First-principles data

compound & space group & case & method & remark & result \\
\hline
NaB₆C & Amm2 & - & HSE12s & - & orientationally averaged effective hole mass (harmonic average) 0.426 m_e \\
CsNaLi₄Bi₂ & P3m1 & - & TASK & - & orientationally averaged effective hole mass (harmonic average) 0.441 m_e \\
InAlS₃ & Cmc2₁ & - & rVV10 & doubtful & orientationally averaged effective hole mass (harmonic average) 0.865 m_e \\
InPbClI2 & Cmcm & sheet, 3 layers & rVV10 & doubtful & orientationally averaged effective hole mass (harmonic average) 0.870 m_e \\
FrLiHgSe2 & I-4m2 & - & DFT-PBEsol & - & orientationally averaged effective hole mass (harmonic average) 0.295 m_e; Voigt–Reuss–Hill shear modulus 15.06 GPa; Hill Young's modulus E_H 37.72 GPa; elastic constant C11 54.75 GPa; elastic constant C12 10.57 GPa; elastic constant C13 16.19 GPa \\
LiYI₄ & P2/m & - & mTASK & doubtful & orientationally averaged effective hole mass (harmonic average) 1.908 m_e \\
BrI & Cmcm & - & vdW-DF & - & orientationally averaged effective hole mass (harmonic average) 1.801 m_e; Voigt–Reuss–Hill shear modulus 3.66 GPa; Hill Young's modulus E_H 9.40 GPa; VRH Poisson's ratio 0.285 \\
CuI₂Br & P2₁/m & - & DFT-PBEsol & - & orientationally averaged effective hole mass (harmonic average) 1.258 m_e; Voigt–Reuss–Hill shear modulus 9.29 GPa; Hill Young's modulus E_H 23.57 GPa; VRH Poisson's ratio 0.268; polycrystalline longitudinal sound velocity 2.357 km s⁻¹; polycrystalline transverse sound velocity 1.326 km s⁻¹ \\
Rb3TaSe2Po2 & Fmm2 & - & DFT (LDA) & - & orientationally averaged effective hole mass (harmonic average) 0.716 m_e \\
WMo₃Se₄Te₄ & Cm & - & r²SCAN+D3(BJ)-ATM & - & orientationally averaged effective hole mass (harmonic average) 1.075 m_e \\
Li10CuAgO8 & C2/m & - & DFT (LDA) & doubtful & orientationally averaged effective hole mass (harmonic average) 3.885 m_e \\
SrCaMo2O8 & I-4 & - & DFT-HSE06 & - & orientationally averaged effective hole mass (harmonic average) 2.336 m_e; energy of mixing ΔE_mix (reference states: SrMoO₄ and CaMoO₄, both in space group I41/a) 7.407 meV/atom \\